Computed values

| crystal | case | method | remark | reaction energy for chemisorption from the gas, with reaction at the surface (negative = exothermic) [eV] |
|---|---|---|---|---|
| InMe3 adsorbed on GaN(0001), with three F for every four top Ga atoms | coverage 0.95 per nm², reacted: split into InC2H6 (on F and Ga) and CH3 (on Ga), 1 In-C bond opened | HSE06-D3//r2SCAN+rVV10 | not checked against measurements; the slab has an unscreened polarization field | -3.91 |